First-principles data

| compound | space group | method | result |
|---|---|---|---|
| Cs3H2F | Cmmm | HSE06 hybrid DFT | energy relative to the I4/mmm ordering 0.825 meV/atom |
| SbF4 | P1 | r²SCAN+D3(BJ) | effective mass of electrons 0.94 m₀ |